Within PBEsol on r²SCAN geometries, the recoil ejection of H from the surface of H/Mo(110) at a coverage of 7.2 atoms/nm² (kick along the outward normal to the H atom, which has 3 H-Mo bonds to the surface and is outermost, 0.84 nm² cell at 0 K) (remark: the same calculation in r2SCAN missed its lab check on differences between elements' cohesive energies) is found to have a single-point removal energy of neutral H with no geometry optimization of 3.30 eV.
The recoil ejection of H from the surface of β-Si3N4(0001) with 6.0 NH2 and 6.0 NH per nm², after adding 1.3 HF per nm² (kick along the outward normal to the H atom and not to its ligands, which has 1 H-F bond to the surface or its ligands and lies 1.54 Å below the highest atom, 1.50 nm² cell at 0 K) was studied in r²SCAN (remark: not checked against measurements), where its single-point removal energy of neutral H with no geometry optimization equals 5.42 eV.
The recoil ejection of Ni from the surface of bare Ni(111) (kick along the outward normal to the Ni atom, which has 9 Ni-Ni bonds to the surface and is outermost, 0.62 nm² cell at 0 K) was studied in r²SCAN (remark: this method missed its lab check on differences between elements' cohesive energies), where its single-point removal energy of neutral Ni with no geometry optimization equals 5.91 eV.
The recoil ejection of SiHCl2 from the surface of H-terminated Si(110) (one H per surface Si) after addition of 2.4 HCl per nm² (kick along the outward normal to the group SiHCl2 as a whole, which has 1 Si-Si bond to the surface and whose Si lies 1.19 Å below the highest atom, 1.25 nm² cell at 0 K) was studied in PBEsol on r²SCAN geometries (remark: the same calculation in r2SCAN missed its lab check on differences between elements' cohesive energies), where its E_removal (neutral SiHCl2 to infinite separation, unrelaxed) equals 3.18 eV.
Within r²SCAN+rVV10 on r²SCAN geometries, the recoil ejection of H from the surface of Si0.5Ge0.5(100)-(2×1) with one H on each dimer atom, then O added at 13.1 per nm² (kick along the outward normal to the H atom, which has 1 H-O bond to the surface and is outermost, 1.22 nm² cell at 0 K) (remark: not checked against measurements) is found to have a single-point removal energy of neutral H with no geometry optimization of 5.24 eV.
Within HSE06 on r²SCAN geometries, the recoil ejection of HfF from the surface of initially bare amorphous HfO2, then modified (O replaced by 2 F: 7.5 per nm²) (kick along the outward normal to the group HfF as a whole, which has 6 Hf-F bonds to the surface and whose Hf lies 1.82 Å below the highest atom, 1.19 nm² cell at 0 K) (remark: not checked against measurements; a learned potential made the glass) is found to have an E_removal (neutral HfF to infinite separation, unrelaxed) of 23.46 eV.
Within RPBE on r²SCAN geometries, the recoil ejection of Ni from the surface of bare NiO(100) slab (kick along the outward normal to the Ni atom, which has 5 Ni-O bonds to the surface and lies 0.01 Å below the highest atom, 1.38 nm² cell at 0 K) (remark: not checked against measurements) is found to have a single-point removal energy of neutral Ni with no geometry optimization of 5.12 eV.
Within r²SCAN+rVV10 on r²SCAN geometries, the recoil ejection of HF from the surface of α-cristobalite SiO2(101) with 4.9 single silanols per nm², then modified (added HF: 3.7 per nm²) (kick along the outward normal to the group HF as a whole, which has no covalent bonds to the surface and whose F lies 0.45 Å below the highest atom, 1.63 nm² cell at 0 K) (remark: not checked against measurements) is found to have an E_removal (neutral HF to infinite separation, unrelaxed) of 1.41 eV.
Within RPBE on r²SCAN geometries, the recoil ejection of Br from the surface of bare buckled-dimer Ge(100)-p(2×2) + Br (6.3 nm⁻²) (kick along the outward normal to the Br atom, which has 1 Br-Ge bond to the surface and is outermost, 1.28 nm² cell at 0 K) (remark: the same calculation in r2SCAN missed its lab check on differences between elements' cohesive energies) is found to have a single-point removal energy of neutral Br with no geometry optimization of 2.73 eV.
Within r²SCAN+rVV10 on r²SCAN geometries, the recoil ejection of H from the surface of hydroxylated β-Ga2O3(010), with 5.8 terminal OH and 5.8 bridging OH per nm² (kick along the outward normal to the H atom, which has 1 H-O bond to the surface and is outermost, 1.37 nm² cell at 0 K) (remark: not checked against measurements) is found to have a single-point removal energy of neutral H with no geometry optimization of 5.40 eV.
Within r²SCAN, the recoil ejection of Zr from the surface of monoclinic ZrO2(-111), initially bare, with O replaced by 2 F at 3.0 per nm² (kick along the outward normal to the Zr atom, which has 4 Zr-O and 3 Zr-F bonds to the surface and lies 1.76 Å below the highest atom, 1.33 nm² cell at 0 K) (remark: not checked against measurements; the free atom's calculated spin isn't the real one's) is found to have a single-point removal energy of neutral Zr with no geometry optimization of 25.02 eV.
The recoil ejection of F from the surface of rearranged form of fluorinated rutile TiO2(110), with terminal F and bridging F (kick along the outward normal to the F atom, which has 1 F-Ti bond to the surface and is outermost, 1.15 nm² cell at 0 K) was studied in r²SCAN+rVV10 on r²SCAN geometries (remark: not checked against measurements), where its single-point removal energy of neutral F with no geometry optimization equals 5.81 eV.